## NaCl-type ErS
HSE results
remark: not the ground state
density of states N(E) averaged over approximately E_F ± 0.2 eV: 2.040 states/eV per atom
spin polarization around the Fermi energy: -89.46 %
maximum spin magnetic moment on a single atom: 2.560 μ_B

## chalcopyrite ZnSiAs2 (space group I-42d), Te incorporated on the As sublattice (Te_As), 1/16 substitution
r²SCAN results
lattice constant a: 5.634 Å
c lattice constant: 11.05 Å
⟨d⟩ from the doped site to its 4 NNs: 2.642 Å
atomic volume change ΔΩ/Ω_0: 2.049 %